Ga-site vacancy close to the interface of Si3N4 on the polar Al0.25Ga0.75N faces, depth 3.9 Å in Al0.25Ga0.75N, interface 2 = N-polar (000-1) Al0.25Ga0.75N meeting Si3N4, 4 N nearest neighbours; hybrid DFT (HSE06) (remark: one site in one model; a nearby site is lower; a lower state of another sort isn't counted; this method missed its lab check); Franck–Condon (vertical) charge transition level, 0 → -1, above the Al0.25Ga0.75N valence band edge: 2.41 eV; lattice relaxation energy following the vertical 0 → -1 transition: 0.70 eV; Franck–Condon (vertical) charge transition level, -1 → 0, above the Al0.25Ga0.75N valence band edge: 1.10 eV; lattice relaxation energy following the vertical -1 → 0 transition: 0.61 eV; mass-weighted structural difference between the equilibrium geometries in charge states 0 and -1: 1.6 amu^½ Å
N on O's site near the interface of SiO2 on the polar faces of Al0.25Ga0.75N, 1.1 Å into the amorphous SiO2 from interface 1, the metal face, (0001), of Al0.25Ga0.75N against SiO2, at a site bonded to 1 Al + 1 Si; hybrid DFT (HSE06) (remark: one site in one model; one charge is only metastable; this method missed its lab check; includes rebonding); Franck–Condon (vertical) charge transition level, +3 → +2, above the Al0.25Ga0.75N valence band edge: 1.41 eV; lattice relaxation energy following the vertical +3 → +2 transition: 1.59 eV; mass-weighted structural difference between the equilibrium geometries in charge states +3 and +2: 8.0 amu^½ Å